DFT (PBEsol) predicts that trigonal Pt₇Cu₅ (P3m1, #156) has a ΔEf of -0.04 eV per atom. hybrid DFT (HSE06) predicts that hexagonal AgGdO₂ (P6₃/mmc, #194) has a magnetization M of 1.75 μB/atom. DFT (r2SCAN) gives Li3GaH6 (C2/m) (remark: doubtful) an average volume per atom of 8.4 Å³/atom. vdW-DF3-opt2 predicts that monoclinic C₁₈H₁₀Cl₂As₂ (P2₁/c, #14) has a theoretical bandgap energy of 2.67 eV. In experiments on SiO2 (amorphous), the electron mass is 0.5 m_e (film, tunnelling effective mass, thermally grown thin oxide, Fowler-Nordheim tunnelling). hybrid DFT (HSE06) gives α-cristobalite SiO₂ (P4₁2₁2, #92) a CBM effective mass of 0.55 m0. hybrid DFT (HSE06) gives trigonal Cu₄NiRh₅ (P3m1, #156) an average volume per atom of 12.8 Å³/atom. DFT (r2SCAN) gives NbCu2CoAl2 (Pmma) (-2% uniaxial strain along [010]) an a of 4.246 Å, a unit cell dimension b of 2.787 Å, a length of lattice vector c of 13.19 Å, a density of 7.084 g/cc, an average nearest-neighbor distance of 2.487 Å and a minimum first-shell distance around Cu of 2.453 Å. PET-OMat-S (machine-learned potential) gives tetragonal Ni₂PdTiGe₂ (P4mm, #99) a VRH shear modulus G of 48.86 GPa, an aggregate Young's modulus Y (VRH) of 132.3 GPa, an elastic stiffness c11 of 183.8 GPa, an elastic stiffness c12 of 126.9 GPa, an elastic stiffness c13 of 128.4 GPa and an elastic stiffness c33 of 239.6 GPa. TASK gives Mn3P4 (Immm) a D(E) averaged from about 0.2 eV below to about 0.2 eV above EF of 0.531 states/eV per atom, a spin polarization near EF of -27.39 % and a maximum local spin moment of 4.125 Bohr magnetons. GFN1-xTB (tight binding) gives InGaAlP3 (P3m1) (remark: without LO-TO splitting) a maximum zone-center phonon frequency (no LO-TO splitting) of 389 cm⁻¹. MS2 predicts that rhombohedral Hg₃Cd₂S₃Se₂ (R-3m, #166) has a D(E) averaged from about 0.2 eV below to about 0.2 eV above EF of 0.350 states/eV per atom. hybrid DFT (HSE06) gives monoclinic Mg₂GeSn₃O₆ (Cm, #8) (lattice parameters set to Mg₂CdSn₃O₆ values) a CBM effective mass of 0.62 m0. DD-r²SCANH gives monoclinic CCl₃F₃Ge (C2/m, #12) (+3% strain along [100], no Poisson relaxation) a theoretical smallest direct gap of 9.433 eV. rSCAN gives monoclinic Ta₂BaSe₂S₄ (Cm, #8) a CBM effective mass of 0.96 m0. HSEsol gives tetragonal Ni₈MoV (P4/m, #83) an average volume per atom of 10.7 Å³/atom. AM05 predicts that tetragonal AlCuNiMo (P4mm, #99) has an average volume per atom of 12.5 Å³/atom.